a-InGaZnO4, Zn atom (with a share of the trapped electrons; neighbours O at 1.99, 2.00 and 2.18 Å; nearest metal Ga at 2.51 Å; 1.81 Å from the defect) at an O vacancy (charge 0; the missing O was bonded to 1 In, 1 Ga and 2 Zn; nearest metals Ga at 1.7 Å, Zn at 1.8 Å, Zn at 2.3 Å, In at 2.4 Å and Zn at 3.2 Å) by r²SCAN ΔSCF (remark: not checked against measurements; a learned potential made the glass) -> Zn 2p core-level binding energy shift relative to the Zn average in the defect-free film -0.21 eV